Simulation summary

trigonal Cd3SCl4 [P3m1]
functional: r²SCAN+D4
volumetric mass density: 4.44 g/cm^3
energy above the convex hull of competing phases: 31 meV/atom

monoclinic Li2SnGeS4 [Cm]
functional: r²SCAN+rVV10
cell volume per atom: 21.1 Å³ per atom